DFT results

Task: estimate the rev-vdW-DF2 result for the reaction CH2CH2OH* → CHCH2OH* + H* on Ru(0001).
Answer: transition-state C–H bond length for the bond being broken 1.63 Å, rigid-slab imaginary frequency at the first-order saddle point, given as a positive number 808 cm⁻¹, q_Bader(ads) at the TS -0.34 e and ΔZPE‡ (forward) -0.13 eV